Simulation summary

substitutional Sn on the Ni site of the Σ9(221)[11̄0] symmetric tilt grain boundary in CsCl-type NiAl, solute coverage of 1.35 nm⁻² by GGA-PBEsol (remark: not checked against measurements; a lower structure may exist) -> segregation energy relative to the equivalent site in bulk NiAl (negative if bound), most stable site -1.79 eV